Computed values

According to PBEsol, CsGaAsH (P3m1, no. 156) (keeping the CsGaPH lattice) (remark: doubtful) has a static dielectric constant ε_0 of 11.